compound & space group & case & method & remark & result & expt. \\
\hline
GeNiTi half-Heusler & - & - & r²SCAN+rVV10 & - & shear modulus of elasticity 96 GPa; Young's modulus (Y) 241 GPa & - \\
S$_2$Sb$_2$Se & Pnma & - & r²SCAN+rVV10 & - & compression modulus 30 GPa & - \\
Re$_4$Ta$_3$Ti & Im$\bar{3}$m & - & r²SCAN & - & shear modulus of elasticity 137 GPa; Young's modulus (Y) 354 GPa & - \\
I$_2$MgN$_2$Zn$_3$ & Pbca & (021)-oriented surface & r²SCAN+rVV10 & may be polar & surface energy σ 0.72 J m⁻² & - \\
Au$_2$BaCu$_6$Te$_3$ & P4mm & (110)-oriented surface & r²SCAN & - & surface energy σ 0.46 J m⁻² & - \\
Ag2In2Te3Se & C2 & - & r²SCAN+rVV10 & - & compression modulus 46 GPa & - \\
CoS$_2$Zn & P$\bar{4}$m2 & - & r²SCAN+rVV10 & - & ρ 4.21 g/cm³; ΔE vs. competing phases 16 meV atom⁻¹; cohesive energy E$_c$ 3.92 eV atom⁻¹ & - \\
N$_4$OSi$_4$ & Pmc2$_1$ & - & r²SCAN & - & cell volume per atom 12.3 Å^3/atom & - \\
C$_{19}$H$_{52}$Br & Pmm2 & - & r²SCAN, for the best-conducting or the mean polarisation & - & lowest plasmon energy for the electric field along the most conductive direction or averaged over directions 2.47 eV & - \\
Al$_3$LiSb$_2$Si & P3m1 & - & r²SCAN & - & calculated E$_{gap}$ 0.94 eV & - \\
B$_6$O$_{18}$Sr$_3$TiZr$_2$ & P$\bar{1}$ & - & r²SCAN & - & ρ 3.93 g/cm³; ΔE vs. competing phases 8 meV atom⁻¹; cohesive energy E$_c$ 6.79 eV atom⁻¹ & - \\
Be2Si2C3 & I-4m2 & - & HSE06 with spin-orbit coupling where it matters, averaged at 300 K, over all directions & - & avg. m$_h$* at the HSE06 level 0.52 m_0 & - \\
PbLa4SnS8 & I-4 & - & r²SCAN & - & E$_{form}$ -1.93 eV atom⁻¹ & - \\
B$_6$O$_{12}$Te & R$\bar{3}$ & - & r²SCAN & - & compression modulus 58 GPa & - \\
ZrNi2Be3 & P6/mmm & - & r²SCAN+rVV10 & - & E$_{form}$ -0.44 eV atom⁻¹ & - \\
N$_3$SrTaZn & Cc & - & HSE & - & calculated E$_{gap}$ 3.71 eV & - \\
FeMn$_4$S$_5$ & P4/nmm & - & r²SCAN & - & cell volume per atom 17.4 Å^3/atom & - \\
hexagonal lithium peroxide & P6$_3$/mmc & - & r²SCAN+rVV10 & - & total magnetic moment per atom 0.00 Bohr magnetons per atom & - \\
C$_4$NbTa$_3$ & R$\bar{3}$m & - & r²SCAN & - & total magnetic moment per atom 0.00 Bohr magnetons per atom & - \\
Mg(NO3)2 & Pa-3 & - & HSE & - & calculated direct band gap 6.02 eV; ρ 2.24 g/cm³; ΔE vs. competing phases -187 meV atom⁻¹ & density = 2.3 g/cm³ (cubic, approximate) \\
As$_2$SeTe$_2$ & P2$_1$/c & - & r²SCAN+D4 & - & compression modulus 19 GPa & - \\
Sc$_7$Se$_8$ & Fm$\bar{3}$m & - & r²SCAN & - & reflectivity difference ΔR between polarisations at λ = 633 nm 0 points; ⟨ε$_2$^inter⟩ (λ = 800–2500 nm) 4.1; spectrally averaged (700–1350 nm) volume-normalised absorption of a small nanosphere in water 29.3 μm² per μm³; spectrally averaged (400–700 nm) volume-normalised absorption of a small nanosphere in water 10.0 μm² per μm³ & - \\
Co$_4$O$_9$Rh$_2$ & P$\bar{3}$c1 & (0001)-oriented surface, spin-unpolarized & r²SCAN & - & surface energy σ 2.05 J m⁻² & - \\
SrAlGeBO6 & P21/c & - & HSE & - & lattice thermal conductivity along the most conductive direction at 300 K from the Boltzmann transport equation with HSE06 4.51 W/m-K & - \\